DFT results

Formula  Space group  System  Method  Result  experimental value
ordered Ge0.5Si0.5CrSe3  R3, No. 146  -  rVV10  formation energy -0.39 eV/atom  -
ordered Cd0.6Hg0.4S0.6Se0.4  R3m, No. 160  -1.5% (0001) biaxial strain  PBEsol+D3  energy relative to the unstrained cell 3.511 meV/atom; mean in-plane stress, positive in tension -1.464 GPa  -
Mo2VC3  P-6m2, No. 187  -  GGA-PBE  density of states within about 0.4 eV of the Fermi level 0.485 states/eV per atom  -
zinc-blende BeSe  F-43m, No. 216  uniaxial [111] strain of -3.6%, laterally clamped  rSCAN  computed band gap 2.79 eV  unstrained BeSe (F-43m): band gap 4.2 eV